Relaxed structures from a DFT study of CH3CH(CH3)NCHCH3 adsorbed on Al-terminated NiAl(100)

They can include metastable forms and reference structures, such as a clean host or a free molecule. Learned potentials proposed many of the starting structures, and made any amorphous part.

A slab (Al48C5H11NNi36), relaxed in rev-vdW-DF2 with the first 48 atoms held:
101
Lattice="10.3862 0 0 -3.9947 9.5872 0 0 0 27.5" pbc="T T F"
Al 1.997 0.4 6
Al 5.992 1.198 6
Al -0.399 1.997 6
Al 3.595 2.796 6
Al 7.59 3.595 6
Al 1.198 4.394 6
Al 5.193 5.193 6
Al -1.198 5.992 6
Al 2.796 6.791 6
Al 6.791 7.59 6
Al 0.399 8.389 6
Al 4.394 9.188 6
Ni 0 0 7.44
Ni 3.995 0.799 7.44
Ni 7.989 1.598 7.44
Ni 1.598 2.397 7.44
Ni 5.593 3.196 7.44
Ni -0.799 3.995 7.44
Ni 3.196 4.794 7.44
Ni 7.19 5.593 7.44
Ni 0.799 6.392 7.44
Ni 4.794 7.19 7.44
Ni -1.598 7.989 7.44
Ni 2.397 8.788 7.44
Al 1.997 0.4 8.881
Al 5.992 1.198 8.881
Al -0.399 1.997 8.881
Al 3.595 2.796 8.881
Al 7.59 3.595 8.881
Al 1.198 4.394 8.881
Al 5.193 5.193 8.881
Al -1.198 5.992 8.881
Al 2.796 6.791 8.881
Al 6.791 7.59 8.881
Al 0.399 8.389 8.881
Al 4.394 9.188 8.881
Ni 0 0 10.321
Ni 3.995 0.799 10.321
Ni 7.989 1.598 10.321
Ni 1.598 2.397 10.321
Ni 5.593 3.196 10.321
Ni -0.799 3.995 10.321
Ni 3.196 4.794 10.321
Ni 7.19 5.593 10.321
Ni 0.799 6.392 10.321
Ni 4.794 7.19 10.321
Ni -1.598 7.989 10.321
Ni 2.397 8.788 10.321
Al 7.576 3.598 11.747
Al 1.224 4.391 11.73
Al 2 0.35 11.815
Al 6.003 1.211 11.772
Al -0.375 1.957 11.772
Al 3.595 2.785 11.777
Al 5.206 5.21 11.755
Al -1.204 6.011 11.77
Al 2.76 6.797 11.757
Al 6.803 7.622 11.809
Al 0.362 8.369 11.796
Al 4.399 9.219 11.773
Ni -0.779 3.969 13.059
Ni 4.042 0.802 13.225
Ni 3.24 4.82 13.169
Ni 7.197 5.589 13.238
Ni 4.732 7.247 13.164
Ni 2.366 8.789 13.196
Ni 8.025 1.658 13.269
Ni 1.605 2.311 13.314
Ni 5.6 3.238 13.279
Ni 0.736 6.376 13.345
Ni 10.361 0.057 13.413
Ni -1.598 7.802 13.491
Al 1.286 4.368 14.46
Al 2.056 0.335 14.639
Al 6.02 1.202 14.626
Al 3.618 2.802 14.617
Al 7.563 3.609 14.61
Al 5.154 5.259 14.607
Al 2.791 6.795 14.606
Al 6.687 7.559 14.636
Al 4.326 9.207 14.62
Al -0.413 2.133 14.724
Al -1.194 5.699 14.728
Al 0.428 8.405 14.656
N 8.589 4.307 16.155
C -0.896 3.13 16.498
H 6.978 5.446 16.805
H 8.859 2.396 17.033
H 0.885 4.319 16.997
C 7.821 4.917 17.299
C 0.289 3.474 17.4
H -1.334 6.722 17.359
H 0.972 2.614 17.483
H 6.636 3.124 17.674
C -1.78 5.991 18.055
C 7.203 3.884 18.235
H -0.008 3.763 18.422
H -0.973 5.573 18.671
H -2.461 6.548 18.718
H 7.96 3.371 18.847
H 6.502 4.385 18.919

A slab (Al48C5H11NNi36), relaxed in rev-vdW-DF2 with the first 48 atoms held:
101
Lattice="10.3862 0 0 -3.9947 9.5872 0 0 0 27.5" pbc="T T F"
Al 1.997 0.4 6
Al 5.992 1.198 6
Al -0.399 1.997 6
Al 3.595 2.796 6
Al 7.59 3.595 6
Al 1.198 4.394 6
Al 5.193 5.193 6
Al -1.198 5.992 6
Al 2.796 6.791 6
Al 6.791 7.59 6
Al 0.399 8.389 6
Al 4.394 9.188 6
Ni 0 0 7.44
Ni 3.995 0.799 7.44
Ni 7.989 1.598 7.44
Ni 1.598 2.397 7.44
Ni 5.593 3.196 7.44
Ni -0.799 3.995 7.44
Ni 3.196 4.794 7.44
Ni 7.19 5.593 7.44
Ni 0.799 6.392 7.44
Ni 4.794 7.19 7.44
Ni -1.598 7.989 7.44
Ni 2.397 8.788 7.44
Al 1.997 0.4 8.881
Al 5.992 1.198 8.881
Al -0.399 1.997 8.881
Al 3.595 2.796 8.881
Al 7.59 3.595 8.881
Al 1.198 4.394 8.881
Al 5.193 5.193 8.881
Al -1.198 5.992 8.881
Al 2.796 6.791 8.881
Al 6.791 7.59 8.881
Al 0.399 8.389 8.881
Al 4.394 9.188 8.881
Ni 0 0 10.321
Ni 3.995 0.799 10.321
Ni 7.989 1.598 10.321
Ni 1.598 2.397 10.321
Ni 5.593 3.196 10.321
Ni -0.799 3.995 10.321
Ni 3.196 4.794 10.321
Ni 7.19 5.593 10.321
Ni 0.799 6.392 10.321
Ni 4.794 7.19 10.321
Ni -1.598 7.989 10.321
Ni 2.397 8.788 10.321
Al 6.763 7.592 11.736
Al 1.981 0.442 11.771
Al 5.982 1.185 11.777
Al -0.398 2.047 11.81
Al 3.594 2.76 11.775
Al 7.626 3.616 11.795
Al 1.185 4.363 11.808
Al 5.229 5.186 11.756
Al -1.196 5.974 11.769
Al 2.778 6.775 11.753
Al 0.413 8.388 11.755
Al 4.391 9.197 11.777
Ni -1.626 8.019 13.052
Ni 7.957 1.595 13.215
Ni 5.629 3.199 13.209
Ni 3.253 4.736 13.155
Ni 0.786 6.395 13.241
Ni 4.74 7.161 13.158
Ni -0.002 0.076 13.29
Ni 3.969 0.731 13.301
Ni 7.239 5.609 13.344
Ni 2.392 8.742 13.294
Ni 1.626 2.338 13.415
Ni -0.798 4.176 13.482
Al 6.68 7.613 14.487
Al 5.986 1.195 14.623
Al -0.451 2.054 14.634
Al 3.664 2.781 14.613
Al 1.299 4.425 14.638
Al 5.189 5.192 14.609
Al 2.831 6.716 14.602
Al 0.436 8.364 14.646
Al 4.385 9.181 14.623
Al 2.003 0.251 14.712
Al 7.572 3.577 14.657
Al -1.219 6.285 14.703
N -0.619 7.664 16.152
C -1.594 8.785 16.478
H 0.431 6.004 16.818
H -2.546 8.327 16.827
H 3.841 0.625 17.31
C -0.032 6.89 17.303
H 1.831 8.025 17.332
C 2.867 0.174 17.562
H 2.138 0.998 17.639
H -1.891 5.813 17.682
C 1.116 7.582 18.044
C -1.117 6.365 18.241
H 1.664 6.832 18.635
H -1.047 9.311 18.564
H 0.779 8.37 18.728
H -1.612 7.175 18.797
H -0.674 5.675 18.974

A slab (Al48C5H11NNi36), relaxed in rev-vdW-DF2 with the first 48 atoms held:
101
Lattice="10.3862 0 0 -3.9947 9.5872 0 0 0 27.5" pbc="T T F"
Al 1.997 0.4 6
Al 5.992 1.198 6
Al -0.399 1.997 6
Al 3.595 2.796 6
Al 7.59 3.595 6
Al 1.198 4.394 6
Al 5.193 5.193 6
Al -1.198 5.992 6
Al 2.796 6.791 6
Al 6.791 7.59 6
Al 0.399 8.389 6
Al 4.394 9.188 6
Ni 0 0 7.44
Ni 3.995 0.799 7.44
Ni 7.989 1.598 7.44
Ni 1.598 2.397 7.44
Ni 5.593 3.196 7.44
Ni -0.799 3.995 7.44
Ni 3.196 4.794 7.44
Ni 7.19 5.593 7.44
Ni 0.799 6.392 7.44
Ni 4.794 7.19 7.44
Ni -1.598 7.989 7.44
Ni 2.397 8.788 7.44
Al 1.997 0.4 8.881
Al 5.992 1.198 8.881
Al -0.399 1.997 8.881
Al 3.595 2.796 8.881
Al 7.59 3.595 8.881
Al 1.198 4.394 8.881
Al 5.193 5.193 8.881
Al -1.198 5.992 8.881
Al 2.796 6.791 8.881
Al 6.791 7.59 8.881
Al 0.399 8.389 8.881
Al 4.394 9.188 8.881
Ni 0 0 10.321
Ni 3.995 0.799 10.321
Ni 7.989 1.598 10.321
Ni 1.598 2.397 10.321
Ni 5.593 3.196 10.321
Ni -0.799 3.995 10.321
Ni 3.196 4.794 10.321
Ni 7.19 5.593 10.321
Ni 0.799 6.392 10.321
Ni 4.794 7.19 10.321
Ni -1.598 7.989 10.321
Ni 2.397 8.788 10.321
Al 2.01 0.422 11.768
Al 5.999 1.202 11.775
Al -0.37 2.01 11.77
Al 3.593 2.799 11.774
Al 7.585 3.589 11.776
Al 1.192 4.404 11.771
Al 5.193 5.193 11.772
Al -1.23 5.983 11.775
Al 2.794 6.788 11.778
Al 6.781 7.567 11.768
Al 0.402 8.42 11.768
Al 4.401 9.149 11.767
Ni 8.066 1.533 13.192
Ni 0.724 6.455 13.222
Ni -1.602 8.02 13.19
Ni -3.968 9.578 13.198
Ni 4.008 0.866 13.301
Ni 1.65 2.432 13.312
Ni 5.545 3.222 13.254
Ni -0.82 3.992 13.278
Ni 3.233 4.775 13.254
Ni 7.116 5.541 13.338
Ni 4.794 7.106 13.336
Ni 2.397 8.792 13.26
Al 1.992 0.391 14.619
Al 6.056 1.214 14.592
Al -0.364 1.978 14.613
Al 7.579 3.505 14.584
Al 1.18 4.461 14.55
Al -1.246 6.012 14.606
Al 2.74 6.771 14.592
Al 6.82 7.61 14.575
Al 0.377 8.434 14.625
Al 4.42 9.152 14.602
Al 3.601 2.802 14.76
Al 5.162 5.172 14.812
N 4.776 4.707 16.561
C 4.001 3.456 16.652
H 4.638 2.647 17.086
H 2.035 4.316 17.076
H 6.367 6.954 17.12
H 7.497 4.686 17.349
C 2.743 3.583 17.516
H 2.22 2.616 17.593
H 4.689 7.174 17.687
C 5.414 5.122 17.819
C 5.627 6.63 17.877
H 6.596 3.286 17.995
C 6.73 4.375 18.081
H 2.95 3.932 18.543
H 4.723 4.864 18.643
H 6.023 6.933 18.859
H 7.119 4.592 19.088

A slab (Al48C5H11NNi36), relaxed in rev-vdW-DF2 with the first 48 atoms held:
101
Lattice="10.3862 0 0 -3.9947 9.5872 0 0 0 27.5" pbc="T T F"
Al 1.997 0.4 6
Al 5.992 1.198 6
Al -0.399 1.997 6
Al 3.595 2.796 6
Al 7.59 3.595 6
Al 1.198 4.394 6
Al 5.193 5.193 6
Al -1.198 5.992 6
Al 2.796 6.791 6
Al 6.791 7.59 6
Al 0.399 8.389 6
Al 4.394 9.188 6
Ni 0 0 7.44
Ni 3.995 0.799 7.44
Ni 7.989 1.598 7.44
Ni 1.598 2.397 7.44
Ni 5.593 3.196 7.44
Ni -0.799 3.995 7.44
Ni 3.196 4.794 7.44
Ni 7.19 5.593 7.44
Ni 0.799 6.392 7.44
Ni 4.794 7.19 7.44
Ni -1.598 7.989 7.44
Ni 2.397 8.788 7.44
Al 1.997 0.4 8.881
Al 5.992 1.198 8.881
Al -0.399 1.997 8.881
Al 3.595 2.796 8.881
Al 7.59 3.595 8.881
Al 1.198 4.394 8.881
Al 5.193 5.193 8.881
Al -1.198 5.992 8.881
Al 2.796 6.791 8.881
Al 6.791 7.59 8.881
Al 0.399 8.389 8.881
Al 4.394 9.188 8.881
Ni 0 0 10.321
Ni 3.995 0.799 10.321
Ni 7.989 1.598 10.321
Ni 1.598 2.397 10.321
Ni 5.593 3.196 10.321
Ni -0.799 3.995 10.321
Ni 3.196 4.794 10.321
Ni 7.19 5.593 10.321
Ni 0.799 6.392 10.321
Ni 4.794 7.19 10.321
Ni -1.598 7.989 10.321
Ni 2.397 8.788 10.321
Al 6.812 7.585 11.724
Al 1.962 0.402 11.756
Al 6.004 1.225 11.799
Al -0.435 1.972 11.792
Al 3.597 2.833 11.77
Al 7.591 3.545 11.808
Al 1.21 4.409 11.773
Al 5.209 5.164 11.772
Al -1.191 5.981 11.776
Al 2.783 6.795 11.752
Al 0.417 8.404 11.758
Al 4.391 9.207 11.769
Ni 4.802 7.178 13.084
Ni 3.925 0.863 13.16
Ni 1.565 2.397 13.189
Ni -0.755 3.976 13.209
Ni -1.554 8.012 13.173
Ni 3.22 4.866 13.291
Ni 7.2 5.508 13.297
Ni 0.827 6.428 13.293
Ni 2.43 8.781 13.26
Ni 6.334 9.571 13.341
Ni 5.554 3.26 13.384
Ni 8.007 1.41 13.489
Al 6.876 7.558 14.438
Al 1.995 0.404 14.61
Al 5.89 1.185 14.586
Al 3.524 2.817 14.619
Al 7.642 3.532 14.626
Al 1.215 4.389 14.627
Al -1.172 5.98 14.598
Al 0.365 8.459 14.582
Al -0.364 2.009 14.668
Al 5.188 5.309 14.707
Al 2.78 6.82 14.66
Al 4.409 8.908 14.761
N 3.841 7.48 16.224
C 4.793 6.311 16.485
H 6.667 7.459 16.72
H 6.219 0.192 17.019
H 4.227 5.587 17.104
H 1.117 7.481 17.182
C 6.035 6.723 17.271
H 7.955 0.377 17.415
H 6.678 5.851 17.466
C 3.228 7.907 17.542
H 2.058 6.068 17.727
C 3.039 9.414 17.669
C 1.934 7.155 17.849
H 5.82 7.211 18.239
H 3.959 7.625 18.316
H 6.761 0.085 18.704
H 1.614 7.346 18.885

A slab (Al48C5H11NNi36), relaxed in rev-vdW-DF2 with the first 48 atoms held:
101
Lattice="10.3862 0 0 -3.9947 9.5872 0 0 0 27.5" pbc="T T F"
Al 1.997 0.4 6
Al 5.992 1.198 6
Al -0.399 1.997 6
Al 3.595 2.796 6
Al 7.59 3.595 6
Al 1.198 4.394 6
Al 5.193 5.193 6
Al -1.198 5.992 6
Al 2.796 6.791 6
Al 6.791 7.59 6
Al 0.399 8.389 6
Al 4.394 9.188 6
Ni 0 0 7.44
Ni 3.995 0.799 7.44
Ni 7.989 1.598 7.44
Ni 1.598 2.397 7.44
Ni 5.593 3.196 7.44
Ni -0.799 3.995 7.44
Ni 3.196 4.794 7.44
Ni 7.19 5.593 7.44
Ni 0.799 6.392 7.44
Ni 4.794 7.19 7.44
Ni -1.598 7.989 7.44
Ni 2.397 8.788 7.44
Al 1.997 0.4 8.881
Al 5.992 1.198 8.881
Al -0.399 1.997 8.881
Al 3.595 2.796 8.881
Al 7.59 3.595 8.881
Al 1.198 4.394 8.881
Al 5.193 5.193 8.881
Al -1.198 5.992 8.881
Al 2.796 6.791 8.881
Al 6.791 7.59 8.881
Al 0.399 8.389 8.881
Al 4.394 9.188 8.881
Ni 0 0 10.321
Ni 3.995 0.799 10.321
Ni 7.989 1.598 10.321
Ni 1.598 2.397 10.321
Ni 5.593 3.196 10.321
Ni -0.799 3.995 10.321
Ni 3.196 4.794 10.321
Ni 7.19 5.593 10.321
Ni 0.799 6.392 10.321
Ni 4.794 7.19 10.321
Ni -1.598 7.989 10.321
Ni 2.397 8.788 10.321
Al 2.015 0.417 11.768
Al 5.995 1.205 11.776
Al -0.361 2.006 11.767
Al 3.595 2.796 11.772
Al 7.589 3.588 11.775
Al 1.2 4.398 11.778
Al 5.19 5.194 11.774
Al -1.226 5.978 11.768
Al 2.785 6.793 11.77
Al 6.775 7.57 11.768
Al 0.396 8.421 11.775
Al 4.394 9.156 11.77
Ni 8.078 1.552 13.192
Ni 0.712 6.436 13.223
Ni -1.628 7.981 13.191
Ni -3.976 9.567 13.198
Ni 4.014 0.888 13.337
Ni 1.675 2.429 13.335
Ni 5.55 3.229 13.255
Ni -0.802 3.994 13.26
Ni 3.227 4.767 13.254
Ni 7.134 5.555 13.301
Ni 4.781 7.129 13.312
Ni 2.391 8.809 13.278
Al 2.727 6.783 14.55
Al 1.99 0.365 14.574
Al 6.071 1.243 14.584
Al -0.356 1.987 14.601
Al 7.6 3.53 14.593
Al 1.196 4.453 14.591
Al -1.249 5.996 14.625
Al 6.797 7.598 14.619
Al 0.363 8.425 14.606
Al 4.425 9.163 14.612
Al 3.603 2.833 14.811
Al 5.189 5.186 14.76
N 3.878 3.37 16.56
C 4.736 4.566 16.651
H 2.422 1.033 17.117
H 5.727 4.289 17.087
H 3.186 6.053 17.072
H 4.95 0.872 17.354
C 4.134 5.68 17.514
H 4.826 6.534 17.592
H 1.567 2.495 17.68
C 3.739 2.623 17.819
C 2.431 1.842 17.874
H 5.889 2.245 18.003
C 4.937 1.699 18.085
H 3.889 5.356 18.54
H 3.707 3.361 18.642
H 2.303 1.361 18.855
H 4.884 1.257 19.093
